DFT results

## RhPd₅ (space group P4/mmm), under biaxial strain of -1% in the (100) plane
r²SCAN results
near-Fermi-level density of states (DOS, window half-width ≈ 0.2 eV): 1.895 states/eV per atom
energy relative to the unstrained structure: 2.519 meV atom⁻¹
average in-plane stress (tensile positive): -2.720 GPa

## Hf₂TiRh (space group P4/mmm), constrained to the Hf₂MnRh lattice
r²SCAN results
near-Fermi-level density of states (DOS, window half-width ≈ 0.2 eV): 1.084 states/eV per atom
average band velocity magnitude at EF: 3.187 10⁵ m/s

## PtTe2 (space group P-3m1), +0.75% shear strain between [1-100] and [11-20]
LDA (VWN) results
near-Fermi-level density of states (DOS, window half-width ≈ 0.2 eV): 0.421 states/eV per atom
average band velocity magnitude at EF: 5.137 10⁵ m/s

## Ni₅Al₃ (space group Cmmm), under biaxial strain of +3% in the (010) plane
PBEsol results
near-Fermi-level density of states (DOS, window half-width ≈ 0.2 eV): 0.463 states/eV per atom
energy relative to the unstrained structure: 14.15 meV atom⁻¹
average in-plane stress (tensile positive): 6.087 GPa

## Zr4CB3 (space group P2/m)
HSE06 results
near-Fermi-level density of states (DOS, window half-width ≈ 0.2 eV): 0.341 states/eV per atom

## Mg₂Hg₂S₃Te (space group Cmmm)
MS-PBEl results
near-Fermi-level density of states (DOS, window half-width ≈ 0.2 eV): 0.189 states/eV per atom

## perovskite SrFeO₃, under biaxial strain of -3% in the (110) plane
LDA+SOC results
near-Fermi-level density of states (DOS, window half-width ≈ 0.2 eV): 0.246 states/eV per atom
largest single-site spin moment (m_max): 2.629 Bohr magnetons
highest atom-resolved orbital moment mL in absolute value: 0.023 Bohr magnetons
expt.: unstrained SrFeO3 (cubic perovskite, Pm-3m): ordered moment = 2.7 μB (for Fe, spiral order, near-stoichiometric oxygen)

## Rh₃Al₅ (space group Cmm2)
SOGGA results
near-Fermi-level density of states (DOS, window half-width ≈ 0.2 eV): 0.429 states/eV per atom

## Zn4Si (space group Im-3m), on the lattice of Au4Si
HSE06 results
near-Fermi-level density of states (DOS, window half-width ≈ 0.2 eV): 0.285 states/eV per atom

## Mg2YIr2 (space group I4/mmm)
r2SCAN+SOC results
near-Fermi-level density of states (DOS, window half-width ≈ 0.2 eV): 0.425 states/eV per atom

## ScPd2Ag (space group P4/mmm)
HSE06 results
near-Fermi-level density of states (DOS, window half-width ≈ 0.2 eV): 0.216 states/eV per atom
average band velocity magnitude at EF: 3.871 10⁵ m/s

## WC-type ZrS (space group P-6m2), +1% biaxial strain in the (10-10) plane
r2SCAN+SOC results
near-Fermi-level density of states (DOS, window half-width ≈ 0.2 eV): 0.077 states/eV per atom
energy relative to the unstrained structure: 2.990 meV atom⁻¹
average in-plane stress (tensile positive): 2.724 GPa